Simulation summary

ZrNi5 (Cmmm), on the lattice of TiNi5 by vdW-DF-cx → electronic DOS in a window of about ±0.2 eV centered on the Fermi energy 0.877 states/eV per atom
Mn (manganese metal) (R-3m), +2% (0001) biaxial strain by DFT-LDA → electronic DOS in a window of about ±0.2 eV centered on the Fermi energy 1.453 states/eV per atom, avg. Fermi velocity v_F 2.884 10⁵ m/s, elastic strain energy 15.34 meV atom⁻¹, average in-plane normal stress (+ tensile, − compressive) 11.75 GPa
MgCoRuTa (F-43m), fixed TaRuCoZn cell by r2SCAN meta-GGA → electronic DOS in a window of about ±0.2 eV centered on the Fermi energy 0.126 states/eV per atom, largest local magnetic moment (spin contribution) 0.061 μ_B, direction-averaged Drude plasma frequency 1.677 eV
Nb2Ta2CN3 (Amm2) by BEEF-vdW → electronic DOS in a window of about ±0.2 eV centered on the Fermi energy 0.419 states/eV per atom